DFT results

Task: estimate the DFT-PBEsol result for ZnN2O6 in Pa-3, no. 205 (-1.5% biaxial strain in the (110) plane).
Answer: density 3.033 g/cm³, mean distance to the nearest neighbour 1.351 Å, shortest distance from N to its first shell of neighbours 1.257 Å, longest distance from N to its first shell of neighbours 1.260 Å and strain normal to the (110) plane 1.547 %

Task: estimate the DFT-r2SCAN result for Y3Ga2Al3N8 in Pm, no. 6.
Answer: density 4.713 g/cm³, mean distance to the nearest neighbour 1.962 Å, lattice constant a 6.067 Å, lattice constant b 3.360 Å, lattice constant c 10.36 Å and β of the conventional cell 90.57 °

Q: What does DFT-PBEsol give for Fe3GaB in Pm-3m, no. 221 (spins alternating (111) planes)?
A: The density is 7.577 g/cm³ and the mean distance to the nearest neighbour is 2.044 Å.

Task: estimate the DFT-PBE result for zinc(II) oxide in P63mc, no. 186.
Answer: density 5.449 g/cm³, mean distance to the nearest neighbour 2.004 Å, lattice constant a 3.276 Å, lattice constant c 21.35 Å and mean distance from the O site to its 4 nearest neighbours 2.004 Å
Measurements on ZnO (phase not stated) find a density of 5606 kg/m³ (hexagonal).

Q: What does DFT-PBEsol give for ScAl2N3 in Cmc21?
A: The density is 3.386 g/cm³, the mean distance to the nearest neighbour is 1.926 Å, the lattice constant a is 9.853 Å, the lattice constant b is 5.670 Å, the lattice constant c is 4.949 Å and the mean distance from the Sc site to its 4 nearest neighbours is 2.106 Å.

Task: estimate the r2SCAN+D3(BJ) result for GeSiBi2Cl2 in Pmm2.
Answer: density 5.331 g/cm³, mean distance to the nearest neighbour 2.485 Å, lattice constant a 3.968 Å, lattice constant b 4.058 Å, lattice constant c 11.40 Å and mean distance from the Bi site to its 2 nearest neighbours 2.670 Å

Q: What does DFT-PBEsol give for MoHfCN in R3m?
A: The density is 11.48 g/cm³, the mean distance to the nearest neighbour is 2.182 Å, the lattice constant a is 3.135 Å, the lattice constant c is 15.33 Å and the mean distance from the Mo site to its 6 nearest neighbours is 2.207 Å.

Q: What does DFT-PBEsol give for HgGaSe2Br in P2/m, no. 10?
A: The density is 6.225 g/cm³, the mean distance to the nearest neighbour is 2.620 Å, the lattice constant a is 4.790 Å, the lattice constant b is 3.699 Å, the lattice constant c is 7.802 Å and the β of the conventional cell is 101.3 °.

Task: estimate the DFT-r2SCAN result for MoCu5 in R-3c, no. 167.
Answer: density 9.274 g/cm³, mean distance to the nearest neighbour 2.553 Å, lattice constant a 4.477 Å, lattice constant c 25.60 Å and mean distance from the Mo site to its 12 nearest neighbours 2.600 Å

Task: estimate the PBE+D3(BJ) result for PbAl2SnO6 in P-3m1, no. 164.
Answer: density 6.448 g/cm³, mean distance to the nearest neighbour 1.941 Å, lattice constant a 3.435 Å, lattice constant c 12.00 Å and mean distance from the Sn site to its 6 nearest neighbours 2.151 Å

Task: estimate the DFT (LDA) result for In6N2As3Sb in P3m1, no. 156.
Answer: density 6.211 g/cm³, mean distance to the nearest neighbour 2.389 Å, lattice constant a 4.017 Å and lattice constant c 20.34 Å

Task: estimate the DFT (LDA) result for lithium gallium oxide in P4/mmm, no. 123.
Answer: density 5.651 g/cm³, mean distance to the nearest neighbour 1.885 Å, lattice constant a 2.911 Å, lattice constant c 3.769 Å and shortest distance from Ga to another atom 1.885 Å
Experiment gives LiGaO2 (orthorhombic, point group mm2, Pna21) a density of 4.187 g/cm³ (single crystal).

Q: What does DFT-PBE give for hcp scandium in P63/mmc, no. 194?
A: The density is 3.029 g/cm³, the mean distance to the nearest neighbour is 3.215 Å, the lattice constant a is 3.321 Å, the lattice constant c is 5.162 Å and the mean distance from the Sc site to its 12 nearest neighbours is 3.268 Å.
Experiment gives it a density of 2.99 g/cm³ (α, 293 K) and a = 3.308, c = 5.267 Å (close-packed hexagonal).

Task: estimate the DFT-PBEsol result for CdZnTe2 in P3m1.
Answer: density 5.785 g/cm³, mean distance to the nearest neighbour 2.693 Å, lattice constant a 4.430 Å, lattice constant c 14.62 Å and mean distance from the Te site to its 4 nearest neighbours 2.725 Å

Q: What does DFT-PBE give for LiPSe2 in C2/m?
A: The density is 3.708 g/cm³, the mean distance to the nearest neighbour is 2.408 Å, the lattice constant a is 7.920 Å, the lattice constant b is 7.887 Å, the lattice constant c is 5.653 Å and the β of the conventional cell is 96.45 °.

Task: estimate the DFT-PBE result for ordered Ge0.125Si0.875C in P3m1, no. 156.
Answer: density 3.542 g/cm³, mean distance to the nearest neighbour 1.900 Å, lattice constant a 3.115 Å, lattice constant c 20.38 Å and mean distance from the Ge site to its 4 nearest neighbours 1.952 Å

Q: What does DFT-PBEsol give for ZnMn2Se4 in Fd-3m (+1% uniaxial strain along [001])?
A: The density is 5.695 g/cm³, the mean distance to the nearest neighbour is 2.455 Å, the shortest distance from Mn to its first shell of neighbours is 2.520 Å, the longest distance from Mn to its first shell of neighbours is 2.535 Å and the mean transverse strain is -0.388 %.

Task: estimate the DFT-r2SCAN result for Mg10TlAl in C2, no. 5.
Answer: density 3.001 g/cm³, mean distance to the nearest neighbour 3.082 Å, lattice constant a 10.72 Å, lattice constant b 5.455 Å, lattice constant c 9.426 Å and β of the conventional cell 107.8 °

Q: What does DFT-r2SCAN give for TiSi3O8 in I-42d, no. 122 (I-4 order)?
A: The density is 1.956 g/cm³, the mean distance to the nearest neighbour is 1.624 Å, the lattice constant a is 7.604 Å and the lattice constant c is 15.28 Å.

Q: What does DFT (LDA) give for rutile niobium dioxide?
A: The density is 6.043 g/cm³, the mean distance to the nearest neighbour is 1.999 Å, the lattice constant a is 4.891 Å, the lattice constant c is 2.870 Å and the mean distance from the Nb site to its 6 nearest neighbours is 2.031 Å.
In the lab, NbO2 (P42/mnm) shows a density of 5.9 g/cm³ (rutile type) and a = 4.846, c = 3.031 Å (rutile, high-temperature form).

Task: estimate the DFT-r2SCAN result for Hf2CN in Pmmm, no. 47.
Answer: density 13.31 g/cm³ and mean distance to the nearest neighbour 2.283 Å

Task: estimate the DFT (LDA) result for B2NP in P-4m2, no. 115.
Answer: density 3.269 g/cm³, mean distance to the nearest neighbour 1.717 Å, lattice constant a 2.868 Å, lattice constant c 4.113 Å and mean distance from the B site to its 4 nearest neighbours 1.771 Å

Task: estimate the rev-vdW-DF2 result for PbSnBr4 in C2/m, no. 12.
Answer: density 5.088 g/cm³, mean distance to the nearest neighbour 3.023 Å, lattice constant a 12.93 Å, lattice constant b 4.381 Å, lattice constant c 7.586 Å and β of the conventional cell 101.3 °

Q: What does rev-vdW-DF2 give for AlB5P6 in Pm?
A: The density is 2.826 g/cm³, the mean distance to the nearest neighbour is 1.995 Å, the lattice constant a is 5.796 Å, the lattice constant b is 3.303 Å, the lattice constant c is 8.192 Å and the β of the conventional cell is 90.44 °.